Simulation summary

At the PBEsol level, Si: silicon with 2 Si and 1 Sn added, structure 813269 shows an energy from the start of 1.27 eV.